First-principles data

DFT-HSE06 run on wurtzite GaN in P63mc, B on Ga's site, charge +1, spin 1/2, about C3v symmetry, nucleus: Ga with 4 N at 1.95 Å, 2.96 Å from the atom with the most spin (remark: the isotropic part lacks core polarization) finished: principal ⁶⁹Ga hyperfine value (smallest in size) = -4.83 MHz, principal ⁶⁹Ga hyperfine value (middle in size) = -5.81 MHz, principal ⁶⁹Ga hyperfine value (largest in size) = -5.81 MHz